Simulation summary

Task: estimate the r²SCAN result for silicon-site carbon (C_Si) in β-trisilicon tetranitride in P6_3/m (total magnetization (μB): 1 for q = -3, 0 for q = -4) (remark: one charge is never the lowest (negative U); it has rearranged away from the named sites; the same atoms are lower as another defect; an unsure charge correction; this method missed its lab check).
Answer: trap level E_t − E_v (−3/−4) 4.75 eV and trap depth E_c − E_t (−3/−4) 0.24 eV